* Ta2Ti2GeSi (P4mm): SOGGA lowest optical phonon at the zone centre (negative if imaginary) 85.72 cm⁻¹